{"compound": "Cl_O in amorphous In-Ga oxide (In:Ga = 1:5)", "system": "O site whose first shell was Ga at 1.89, 1.93, 2.06 and 2.28 Å, electron chemical potential at the CBM, atomic chemical potentials set by ½Cl2 and ½O2", "method": "r2SCAN meta-GGA", "remark": "a learned potential made the glass; not checked against measurements; one site in one model; includes a lasting rearrangement of the glass; a lower form of another sort isn't counted", "ΔEf (charge +1) [eV]": 1.79}
{"compound": "a free-standing (010) film of 6 cation layers cut from monoclinic (P21/c) Hf0.5Zr0.5O2", "system": "Hf and Zr in alternate planes, at -3% biaxial strain, bare", "method": "one-shot HSE06 on r²SCAN+rVV10 orbitals and geometries", "remark": "not checked against measurements", "γ_surf (mean of both faces, relative to the equally strained crystal) [J/m²]": 1.32, "total energy referenced to the zero-strain bulk monoclinic phase (space group P21/c) [meV per cation]": 409.4, "energy of the corresponding bulk at the same strain with respect to unstrained monoclinic (P21/c) bulk [meV per cation]": 65.0}
{"compound": "reduced-density amorphous InGaZnO4 (ρ = 4.75 g cm⁻³)", "system": "In atom (bonded to 5 O at 2.07 to 2.23 Å), pristine, quenched model 2", "method": "r2SCAN meta-GGA", "remark": "such values missed their lab check, which had only other elements; a learned potential made the glass; the sign means little, as η is near 1", "¹¹⁵In quadrupolar coupling constant C_Q [MHz]": 197, "η (EFG)": 0.92}
{"compound": "Si(100)-(2×1):H, one H per surface dimer atom", "system": "reaction Si-H* + Hf(NEt2)4 → Si-Hf(NEt2)3* + HNEt2 (ligand exchange on a hydrogen-ended surface), in-plane supercell area 1.18 nm²", "method": "r²SCAN+rVV10", "remark": "not checked against measurements; a lower path may exist; crowded by its periodic images", "Ea from the adsorbed state [eV]": 0.68, "ETS relative to separated reactants [eV]": -0.21, "ΔE‡_rev (adsorbed products) [eV]": 0.26}
{"compound": "α-cristobalite SiO2(101) with 4.9 single silanols per nm²", "system": "C atom (in C4H8O; bonded to H, O and C, and to O of the surface) of reacted butanal (turned into C4H9O2 (with OH from the slab, on Si)), coverage 0.61 per nm²", "method": "r²SCAN ΔSCF on r²SCAN+rVV10 geometries", "remark": "its lab check passed, but had no case like this; other products may be lower", "C 1s core-electron binding energy (CEBE) from the adsorbate-free substrate's vacuum level on a scale anchored to one measured line [eV]": 293.62}
{"compound": "restructured a-HfO2 with F after adsorption of 5.0 HF molecules per nm²", "system": "removal of one surface atom as H2O(g), 1.20 nm² slab cell", "method": "rev-vdW-DF2//r²SCAN+rVV10", "remark": "not checked against measurements; a rebuilt layer, which a real surface needn't reach; an upper bound; one patch of a glass that a learned potential made", "lowest removal energy found among the sites, with any ligands supplied by the surface [eV]": 0.87}
{"compound": "YPdGa", "space_group": "Pnma", "system": "r2SCAN structure, axes b < a < c", "method": "r²SCAN with spin–orbit coupling", "average carrier speed at the Fermi level [×10⁵ m/s]": 4.56}
{"compound": "cristobalite-like GeSe2", "space_group": "I-42d", "system": "Al on Ge's site", "method": "DD-RSH-CAM", "d_min(Al–Se), q = +1 [Å]": 2.29, "displacement of Al from the lattice site in charge state +1 [Å]": 0.74, "d_min(Al–Se), q = -1 [Å]": 2.38, "displacement of Al from the lattice site in charge state -1 [Å]": 0.00}
{"compound": "one additional Li atom in a densified amorphous SiO2 network", "system": "mean of per-cell minimum-energy sites", "method": "HSE06 on r²SCAN geometries", "remark": "not checked against measurements; the glass is a bond-switching model; charge or spin leaves the guest in some cells", "(0/1+) defect level above the top of the valence band [eV]": 6.26}
{"compound": "reaction WOCl4(g) + 2 SiCl4(g) + 7 H2(g) → WSi2(s) + 12 HCl(g) + H2O(g)", "method": "optB88-vdW//rev-vdW-DF2", "remark": "this method missed its lab check, putting depositions too far uphill", "E_elec(products) − E_elec(reactants) [eV]": 7.30, "Gibbs free energy of reaction at 200 °C and 1 bar partial pressure of each gas [eV]": 5.11, "Gibbs free energy of reaction at 300 °C and 1 bar partial pressure of each gas [eV]": 4.61, "Gibbs free energy of reaction at 400 °C and 1 bar partial pressure of each gas [eV]": 4.12}
{"compound": "BaPtCd2", "space_group": "Cmcm", "system": "r2SCAN structure, axes a < c < b", "method": "r²SCAN + Boltzmann transport with a constant mean free path", "remark": "this method missed its lab check; a component's sign depends on the scattering that is assumed; the bands' parts of the mean Hall coefficient nearly cancel, so unequal scattering could change even its sign; so anisotropic that a polycrystal's value can lie far from the mean", "normal Hall coefficient at 295 K (low field along a, negative for n-type conduction) [×10⁻¹⁰ m³/C]": 6.76, "weak-field ordinary Hall coefficient at 295 K with the magnetic field along the b axis [×10⁻¹⁰ m³/C]": -0.165, "low-field ordinary Hall coeff. (295 K, B ∥ c, n-type negative) [×10⁻¹⁰ m³/C]": -1.92, "ordinary Hall coefficient R0 in the weak-field limit at 295 K, averaged over directions (negative for electron-like carriers) [×10⁻¹⁰ m³/C]": 1.56}
{"compound": "aqueous Si–N bond cleavage in Si(NHSiH3)3-NH2 (Si3N4 cluster model) by H2O with the assistance of HF", "system": "3 additional explicit waters, etchant concentration 1 mol/L, associative mechanism, alternative to the lowest-energy path located", "method": "PBE0-D3(BJ)/SMD//B3LYP-D4", "remark": "this method missed its lab check; ωB97M-V's Si-N barriers are far below those from measured etch rates", "Δ‡G at 25 °C (greatest increase from the reactants or any preceding local minimum) [kJ/mol]": 81.2}
{"compound": "1L-MoSSe on 1L-MoSe2 (AbA/BaB, Se-Mo-S bottom to top)", "system": "stacking listed bottom to top, anions in uppercase, layers strained to a common in-plane lattice constant", "method": "optB86b-vdW", "remark": "not checked against measurements", "E_VBM − E_vac (top side) [eV]": -6.017, "CBM vs. vacuum (top surface) [eV]": -4.838}
{"compound": "the aqueous equilibrium [Al(H2O)6]³⁺ + SO3²⁻ ⇌ [Al(HSO3)(OH)(H2O)4]⁺ + H2O", "system": "ligand, in any protonation state: sulfite", "method": "LC-ωPBE-D3(BJ)/SMD//B3LYP-D4 with no outer waters", "remark": "the same calculation in ωB97M-V/SMD missed its lab check; the method's mean absolute error on like measurements is 8.8 log units", "decadic logarithm of the complexation constant at 25 °C": 25.9}
{"compound": "wurtzite CoO(0001) with 5.7 bridging OH per nm² (a model of cobalt's native oxide)", "system": "reaction O-H* + HfCl4 → O-HfCl3* + HCl, 1.40 nm² cell", "method": "HSE06-D3(BJ)//r²SCAN+rVV10", "remark": "not checked against measurements; other bonds change too", "energy of the adsorbed products relative to the separated reactants [eV]": -2.34, "reaction energy between isolated reactants and isolated products [eV]": -1.93, "byproduct desorption energy, E_des [eV]": 0.41}
{"compound": "SiBrI2* → SiI2* + Br* on the Si-terminated C54-TiSi2(111) surface", "method": "rev-vdW-DF2", "remark": "not checked against measurements", "reaction energy at infinite separation of the adsorbed species [eV]": -0.07}
{"compound": "La-doped HfO2/SiO2 gate stack on Si(001)", "system": "Si dangling bond (backed by three Si) (charge 0; spin moment 1 μB; 0.7 Å into the Si from the Si/SiO2 interface at the channel's upper face; nearest its centre are Si at 0.0 Å, Si at 2.3 Å and Si at 2.3 Å) in a stack", "method": "PBEsol on HSE06 geometries", "remark": "atoms' shifts narrowly missed their lab check; one small model of the interface", "initial-state Si 2p binding energy shift due to the defect, for a single atom 3.7 Å from the defect centre [eV]": -0.02, "change in Si 2p binding energy on introducing the defect (initial-state model, 2-atom average at 3.8 Å from the defect centre) [eV]": -0.01, "change in Si 2p binding energy on introducing the defect (initial-state model, 3-atom average at 4.0 Å from the defect centre) [eV]": 0.01, "change in Si 2p binding energy on introducing the defect (initial-state model, 2-atom average at 4.1 Å from the defect centre) [eV]": 0.01}
{"compound": "bare Ru(0001)", "system": "F atom (in F3W; bonded to W, and to Ru of the surface; one of 2 alike) of the adsorbed product of the step WF4* → WF3* + F* (earlier: WF6 dissociates at its bond to F, then the fragment gives F to the face), coverage 0.99 per nm²", "method": "RPBE ΔSCF on r²SCAN+rVV10 geometries", "remark": "not checked against measurements; the product may have lower forms", "F 1s XPS chemical shift referenced to F bonded to W in the free WF6 molecule after addition of the adsorbate-free surface's work function [eV]": -4.16}
{"compound": "Hf0.5Zr0.5O2, polar orthorhombic phase (Pca21)", "system": "(001) thin film under -3% epitaxial strain, equal biaxial, one Hf16Zr16O64 SQS supercell, single-domain, Cartesian 1 along the longest lattice vector of the polar cell, 3 along +P with fluorite as the zero of polarization", "method": "r2SCAN meta-GGA", "remark": "not checked against measurements", "elastic stiffness C44 [GPa]": 97, "elastic stiffness C55 [GPa]": 108, "elastic stiffness C66 [GPa]": 160}
{"compound": "Cl at the 52.2° Σ75 (3 -4 0)/(2 -11 10) asymmetric GB in bcc Mo", "system": "lowest-energy solute arrangement identified, 5.37 per nm²", "method": "LAK + Landauer transport", "remark": "the same calculation in r2SCAN missed its lab check on pure metals' clean boundaries; the solute changed the boundary's structure; a lower structure may exist; may not be converged", "ΔγGB (specific resistance change from the clean GB) [fΩ m²]": 0.57, "RA product [fΩ m²]": 1.57, "mean electron reflectance with the (3 -4 0) grain as the incident side [%]": 64.3, "mean electron reflectance with the (2 -11 10) grain as the incident side [%]": 63.8, "Landauer–Büttiker conductance per unit area [×10¹⁵ S/m²]": 0.4084}
{"compound": "clean AlN(0001) slab with Al adatoms in 2×2 periodicity", "system": "neutral In atom on Al's site, A_cell = 1.00 nm²", "method": "HSE06-D3(BJ)//r²SCAN+rVV10", "remark": "its k-points omit Γ, so the gap may be too wide", "theoretical gap of the thin slab with its surface states (with In in the fifth atomic layer) [eV]": 1.83, "highest occupied level of the slab (with In in the fifth atomic layer, relative to vacuum) [eV]": -4.62, "lowest unoccupied level of the slab (with In in the fifth atomic layer, relative to vacuum) [eV]": -2.79}
{"compound": "the gas-phase dissociation TiCl4(NCMe)⁺ → TiCl3(NCMe)⁺ + Cl", "system": "NCMe: acetonitrile", "method": "ωB97M-V//ωB97X-D3(BJ)", "remark": "not checked against measurements", "fragmentation energy at 0 K [eV]": 0.67}
{"compound": "Hf0.5Zr0.5O2:Lu (Pca2₁, 18.8% cation-site substitution, 4.69% of O sites vacant for charge balance)", "system": "zero stress, one Hf13Zr13Lu6O61 special quasirandom structure (SQS)", "method": "r2SCAN meta-GGA", "remark": "not checked against measurements; the polar phase is strongly distorted", "one third of the trace of the optical dielectric tensor": 4.66}
{"compound": "V_N near the Si3N4/Si(001) interface", "system": "2.4 Å into a-Si3N4 from interface 1, 3 Si neighbors (EF = E_VBM of Si, μ set by N2 molecules)", "method": "HISS", "remark": "one site in one model; includes a wider rearrangement of the stack; not converged with the cell's size; not checked against measurements", "ΔEf, charge state +1 [eV]": 3.02}